[transition-state theory on HSE06-D3(BJ)//r2SCAN+rVV10] amorphous SiO2 with 4.1 OH per nm², reaction O-H* + HfCp2Me2 → O-Hf(C5H5)2Me* + CH4 (HfCp2Me2 = bis(cyclopentadienyl)dimethylhafnium) at a full inhibitor layer of trimethoxy(propyl)silane (bound by Si(nPr)(OMe)3 + H* → SiC5H13O2* + CH4O; 2.8 per nm²), less one molecule per cell,, 1.45 nm² cell, gas at 10 Pa (remark: not checked against measurements; one patch of a glass that a learned potential made; the slab has a lower form; with estimated vibrations): Arrhenius activation energy for reaction from the adsorbed state (250 °C) = 0.95 eV, decadic logarithm of the rate coefficient in s⁻¹ for reaction out of the adsorbed state at 250 °C = 1.8, log10 of the reverse rate constant in s⁻¹ at 250 °C = -12.6, −k_B d ln k_des/d(1/T) of the gaseous product at 250 °C = 0.22 eV, log10 of the rate coefficient for desorption of the gaseous product in s⁻¹ at 250 °C = 10.4, log10 of the reaction probability at 250 °C = -9.0
[transition-state theory on r2SCAN+rVV10] a-Si3N4 slab terminated by NH2 (4.3 nm⁻²) and NH (4.3 nm⁻²), reaction N-H* + Ru(EtCp)2 → N-Ru(EtCp)* + EtCpH (Ru(EtCp)2 = bis(ethylcyclopentadienyl)ruthenium) at a full inhibitor layer of butanoic acid (bound by nPrCOOH + NH2* → C4H7O2* + NH3; 4.3 per nm²), 1.16 nm² cell, gas at 10 Pa (remark: not checked against measurements; from a constrained structure, not a true saddle; its edge-sharing tetrahedra may be unusually reactive; one patch of a glass that a learned potential made; the slab has a lower form; with estimated vibrations): Arrhenius activation energy for reaction from the adsorbed state (250 °C) = 6.13 eV, log10(ν / s⁻¹) of the reaction out of the adsorbed state at 250 °C = 12.9, decadic logarithm of the rate coefficient in s⁻¹ for reaction out of the adsorbed state at 250 °C = -46.2, log10 of the reaction probability at 250 °C = -57.4